Computed values

## Ta3Si5Ge (C2)
PET-OMat-S (machine-learned potential) results
volume: 15 Å³/atom

## cubic BaF2 (110) surface (Fm-3m, No. 225), film 6.5 angstroms in thickness
HSE06 hybrid DFT results
surface energy: 0.5 J/m2
observed: BaF2 (Fm-3m): surface energy = 0.28 J/m² (experimental)

## Sn3Ge4S3Te4 (Cm), neutral S-on-Te antisite (site 3 of 4), 42-atom cell, from the pure elements
HSE06 hybrid DFT results
remark: doubtful: it includes the strain energy of another functional's geometry
defect formation energy: -0.2 eV

## MgZnGe4O10 (C2)
rigid-ion Morse (force field) results
volume: 11 Å³/atom